Calculated properties

1. Mg₂TeSe [P3m1, No. 156]: r2SCAN (remark: signs depend on the cell's orientation) second-harmonic coefficient (d33) -4.16 pm/V, second-harmonic coefficient (d31) 2.70 pm/V, second-harmonic coefficient (d22) -0.83 pm/V
2. SeO2 [P212121]: r2SCAN (remark: signs depend on the cell's orientation) second-harmonic coefficient (d14) -5.26 pm/V
3. w-boron nitride [P6₃mc, No. 186]: r2SCAN (remark: signs depend on the cell's orientation) second-harmonic coefficient (d33) 2.59 pm/V, second-harmonic coefficient (d31) -1.26 pm/V
4. Ca3Si2O7 [Ima2]: r2SCAN (remark: signs depend on the cell's orientation) second-harmonic coefficient (d33) 0.46 pm/V, second-harmonic coefficient (d32) -0.17 pm/V, second-harmonic coefficient (d31) -0.16 pm/V
5. CaSc₂HfS₆ [R3, No. 146]: r2SCAN (remark: signs depend on the cell's orientation) second-harmonic coefficient (d11) 10.2 pm/V, second-harmonic coefficient (d31) 8.23 pm/V, second-harmonic coefficient (d22) 2.10 pm/V, second-harmonic coefficient (d33) 1.50 pm/V
6. zinc-blende BeS [F-43m]: r2SCAN (remark: signs depend on the cell's orientation) second-harmonic coefficient (d14) 2.68 pm/V
7. SrGa₂O₄ (strontium gallate) [Ama2, No. 40]: r2SCAN (remark: signs depend on the cell's orientation) second-harmonic coefficient (d33) 1.47 pm/V, second-harmonic coefficient (d32) -1.10 pm/V, second-harmonic coefficient (d31) -0.55 pm/V
8. Rb2S2 [P-62m]: r2SCAN (remark: signs depend on the cell's orientation) second-harmonic coefficient (d11) 0.25 pm/V
9. SrIn(BF4)F2 [P1]: r2SCAN (remark: signs depend on the cell's orientation) second-harmonic coefficient (d32) 0.38 pm/V, second-harmonic coefficient (d12) 0.36 pm/V, second-harmonic coefficient (d22) -0.20 pm/V, second-harmonic coefficient (d23) 0.07 pm/V
10. Sr₂LaNbN₄ [Pmn2₁, No. 31]: r2SCAN (remark: signs depend on the cell's orientation) second-harmonic coefficient (d33) -19.1 pm/V, second-harmonic coefficient (d32) 7.32 pm/V, second-harmonic coefficient (d31) 6.30 pm/V
11. BiTeO₄ [C2, No. 5]: r2SCAN (remark: signs depend on the cell's orientation) second-harmonic coefficient (d16) 2.06 pm/V, second-harmonic coefficient (d22) 1.40 pm/V, second-harmonic coefficient (d14) -0.98 pm/V, second-harmonic coefficient (d23) 0.92 pm/V
12. Sr₂ZnAs₂ [Cmc2₁, No. 36]: r2SCAN (remark: signs depend on the cell's orientation) second-harmonic coefficient (d33) -37.2 pm/V, second-harmonic coefficient (d32) 10.0 pm/V, second-harmonic coefficient (d31) -8.42 pm/V
13. Sr₂GeSe₄ [Ama2, No. 40]: r2SCAN (remark: signs depend on the cell's orientation) second-harmonic coefficient (d32) -25.3 pm/V, second-harmonic coefficient (d31) 21.3 pm/V, second-harmonic coefficient (d33) -9.45 pm/V
14. La₃WO₆(BO₃) [P6₃, No. 173]: r2SCAN (remark: signs depend on the cell's orientation) second-harmonic coefficient (d33) -0.76 pm/V, second-harmonic coefficient (d31) 0.50 pm/V
15. wurtz-stannite Li₂CdSnS₄: r2SCAN (remark: signs depend on the cell's orientation) second-harmonic coefficient (d33) -11.7 pm/V, second-harmonic coefficient (d32) 5.55 pm/V, second-harmonic coefficient (d31) 4.11 pm/V
16. NaNd3GeS7 [P63]: r2SCAN (remark: signs depend on the cell's orientation) second-harmonic coefficient (d31) 3.32 pm/V, second-harmonic coefficient (d33) -1.22 pm/V
17. defect chalcopyrite zinc gallium telluride: r2SCAN (remark: signs depend on the cell's orientation) second-harmonic coefficient (d14) 98.7 pm/V, second-harmonic coefficient (d31) -12.1 pm/V
18. Zn₈Se₇S [F4̄3m, No. 216]: r2SCAN (remark: signs depend on the cell's orientation) second-harmonic coefficient (d14) -20.9 pm/V
19. Ga2SiTe [I-42d]: r2SCAN (remark: signs depend on the cell's orientation) second-harmonic coefficient (d14) -145 pm/V
20. La₄Bi₂O₉ [P1, No. 1]: r2SCAN (remark: signs depend on the cell's orientation) second-harmonic coefficient (d32) -1.03 pm/V, second-harmonic coefficient (d12) 0.92 pm/V, second-harmonic coefficient (d31) -0.62 pm/V, second-harmonic coefficient (d13) -0.03 pm/V
21. IrSi₃P₂ [P1, No. 1]: r2SCAN (remark: signs depend on the cell's orientation) second-harmonic coefficient (d33) -103 pm/V, second-harmonic coefficient (d13) -44.8 pm/V, second-harmonic coefficient (d16) -31.8 pm/V, second-harmonic coefficient (d11) 27.8 pm/V, second-harmonic coefficient (d12) 17.4 pm/V, second-harmonic coefficient (d14) -14.7 pm/V
22. stibiocolumbite (NbSbO₄): r2SCAN (remark: signs depend on the cell's orientation) second-harmonic coefficient (d33) 6.75 pm/V, second-harmonic coefficient (d31) -5.33 pm/V, second-harmonic coefficient (d32) -0.03 pm/V
23. Pr₃WO₆(BO₃) [P6₃, No. 173]: r2SCAN (remark: signs depend on the cell's orientation) second-harmonic coefficient (d33) -1.44 pm/V, second-harmonic coefficient (d31) 0.35 pm/V
24. MgZnS₂ [P3m1, No. 156]: r2SCAN (remark: signs depend on the cell's orientation) second-harmonic coefficient (d22) -4.69 pm/V, second-harmonic coefficient (d33) -2.26 pm/V, second-harmonic coefficient (d31) 1.91 pm/V
25. AlTa(PO₄)₂(SO₄) [Cc, No. 9]: r2SCAN (remark: signs depend on the cell's orientation) second-harmonic coefficient (d33) -2.06 pm/V, second-harmonic coefficient (d11) 1.52 pm/V, second-harmonic coefficient (d31) 1.33 pm/V, second-harmonic coefficient (d12) -1.15 pm/V, second-harmonic coefficient (d32) 0.80 pm/V, second-harmonic coefficient (d13) -0.55 pm/V
26. AgInGeSe4 [I-4]: r2SCAN (remark: signs depend on the cell's orientation) second-harmonic coefficient (d14) 61.0 pm/V, second-harmonic coefficient (d31) -39.2 pm/V
27. MgV₂O₆ (magnesium metavanadate) [Amm2, No. 38]: r2SCAN (remark: signs depend on the cell's orientation) second-harmonic coefficient (d31) -1.58 pm/V, second-harmonic coefficient (d33) -0.96 pm/V, second-harmonic coefficient (d32) -0.24 pm/V
28. AuCN (gold(I) cyanide) [P6mm, No. 183]: r2SCAN (remark: signs depend on the cell's orientation) second-harmonic coefficient (d31) 12.8 pm/V, second-harmonic coefficient (d33) -0.16 pm/V
29. Zn₄SeS₃ [R3m, No. 160]: r2SCAN (remark: signs depend on the cell's orientation) second-harmonic coefficient (d33) 14.6 pm/V, second-harmonic coefficient (d22) 10.0 pm/V, second-harmonic coefficient (d31) -6.86 pm/V
30. Sr₂SiSe₄ [Ama2, No. 40]: r2SCAN (remark: signs depend on the cell's orientation) second-harmonic coefficient (d32) -12.6 pm/V, second-harmonic coefficient (d31) 11.5 pm/V, second-harmonic coefficient (d33) -4.73 pm/V
31. BaSiTeO₆ [P312, No. 149]: r2SCAN (remark: signs depend on the cell's orientation) second-harmonic coefficient (d22) -2.87 pm/V
32. CaZrGe₂O₇ [C2, No. 5]: r2SCAN (remark: signs depend on the cell's orientation) second-harmonic coefficient (d14) -0.97 pm/V, second-harmonic coefficient (d23) 0.95 pm/V, second-harmonic coefficient (d16) -0.64 pm/V, second-harmonic coefficient (d22) -0.55 pm/V